DFT results

r²SCAN run on CaPtAl [No. 62] finished: calculated VBM–CBM gap = 0.0 eV
a thermal average over PBEsol's bands (fitted to HSE06's, with spin-orbit coupling) run on CuMg2AlSe4 [No. 82], carriers: holes finished: conductivity effective mass of holes from the HSE06 band structure = 1.378 m_0